Computed values

DFT-LDA predicts that CsNa3O2 [C2/m] (remark: doubtful: it includes the strain energy of another functional's geometry) has a formation enthalpy of -1.41 eV per atom.
LAK gives chalcopyrite MgGeAs$_{2}$ (remark: doubtful: it includes the strain energy of another functional's geometry) a formation enthalpy of -0.34 eV per atom.
DFT (PBEsol) predicts that phenacite-type Ge$_{3}$N$_{4}$ (remark: doubtful: it includes the strain energy of another functional's geometry) has a formation enthalpy of -0.14 eV per atom. Experimentally, Ge3N4 (phase not stated) has a formation enthalpy of -65.3 kJ/mol (298 K).
SevenNet-0 (machine-learned potential) predicts that SiGeO4 [P21] has a formation enthalpy of -2.23 eV per atom.
r2SCAN+rVV10 gives a 2D sheet of Mo$_{3}$SeS$_{5}$ (remark: doubtful: it includes the strain energy of another functional's geometry) a formation enthalpy of -0.94 eV per atom.
r2SCAN+D3(BJ)-ATM predicts that HfTaNbC$_{3}$ [I4mm] has a formation enthalpy of -0.88 eV per atom.
DFT (PBE) predicts that Li$_{5}$Bi [R32] has a formation enthalpy of -0.28 eV per atom.
r2SCAN meta-GGA predicts that InGa$_{3}$AsPSb$_{2}$ [Cm] (remark: doubtful: it includes the strain energy of another functional's geometry) has a formation enthalpy of -0.30 eV per atom.
WC gives SrCaPt$_{3}$O$_{8}$ [R3m] a formation enthalpy of -1.52 eV per atom.
MACE-MPA-0 (machine-learned potential) predicts that BaSrZrPbO6 [P42/mmc] has a formation enthalpy of -2.58 eV per atom.
PET-MAD-S 1.6 (machine-learned potential) predicts that SnGeSi$_{8}$C$_{10}$ [Pm] has a formation enthalpy of -0.10 eV per atom.
DFT (PBEsol) predicts that HfTaTe4 [P2/m] (remark: doubtful: it includes the strain energy of another functional's geometry) has a formation enthalpy of -0.54 eV per atom.
PBE+D4 gives CdHgZn2S4 [P3m1] (remark: doubtful: it includes the strain energy of another functional's geometry) a formation enthalpy of -0.63 eV per atom.
MACE-MPA-0 (machine-learned potential) predicts that FeCo$_{2}$Ni$_{3}$ [P4mm] has a formation enthalpy of 0.00 eV per atom.
DFT (PBE) gives Cu$_{6}$BrCl$_{5}$ [P31m] a formation enthalpy of -0.39 eV per atom.
PET-OMat-S (machine-learned potential) predicts that HfMoFe2Sb2 [R3m] has a formation enthalpy of -0.25 eV per atom.
r2SCAN+rVV10 gives Mo3ReS8 [Imm2] (remark: doubtful: it includes the strain energy of another functional's geometry) a formation enthalpy of -0.90 eV per atom.
DFT-LDA gives Ti$_{3}$W$_{3}$Al$_{2}$C$_{4}$ [P$\bar{3}$m1] (remark: doubtful: it includes the strain energy of another functional's geometry) a formation enthalpy of -0.42 eV per atom.
PBE+D3(BJ) gives AlTaTe$_{4}$ [P2/m] a formation enthalpy of -0.26 eV per atom.
PET-OMAD-S (machine-learned potential) gives ZrTa$_{2}$C$_{3}$ [P$\bar{3}$m1] a formation enthalpy of -0.83 eV per atom.
DFT (PBEsol) predicts that BaSrTi$_{2}$O$_{6}$ [I4mm] (remark: doubtful: it includes the strain energy of another functional's geometry) has a formation enthalpy of -3.20 eV per atom.
PET-MAD-S 1.6 (machine-learned potential) predicts that Al$_{4}$P$_{2}$AsSb [R3m] has a formation enthalpy of -0.53 eV per atom.
r2SCAN meta-GGA predicts that Mn$_{2}$SeTe [R3m] (remark: not the ground state; doubtful: it includes the strain energy of another functional's geometry) has a formation enthalpy of -0.67 eV per atom.
DFT-LDA gives H$_{2}$Zn$_{4}$AsPO$_{10}$ [P1] a formation enthalpy of -1.80 eV per atom.
DFT (PBE) predicts that B$_{3}$P$_{2}$N [Cmc2$_{1}$] (remark: doubtful: it includes the strain energy of another functional's geometry) has a formation enthalpy of -0.40 eV per atom.
DFT (PBEsol) predicts that wurtzite CdS (remark: doubtful: it includes the strain energy of another functional's geometry) has a formation enthalpy of -0.64 eV per atom. In experiments on it, the formation enthalpy is -0.839 eV/atom (hexagonal).
DFT (PBEsol) predicts that MgZnO$_{2}$ [R3m] has a formation enthalpy of -2.08 eV per atom.
MACE-MPA-0 (machine-learned potential) predicts that CeCu2Ge2 [I4/mmm] has a formation enthalpy of -0.50 eV per atom.
r2SCAN+D3(BJ) gives InAl2As2Sb [Imm2] (remark: doubtful: it includes the strain energy of another functional's geometry) a formation enthalpy of -0.39 eV per atom.
DFT-LDA predicts that a sheet of TaMoSe4 [Cm] (1 layer) (remark: doubtful: it includes the strain energy of another functional's geometry) has a formation enthalpy of -0.71 eV per atom.
DFT (PBE) gives HfZr$_{3}$O$_{8}$ [I$\bar{4}$2m] a formation enthalpy of -3.45 eV per atom.
DFT-LDA gives HfSeTe [P3m1] (remark: doubtful: it includes the strain energy of another functional's geometry) a formation enthalpy of -1.06 eV per atom.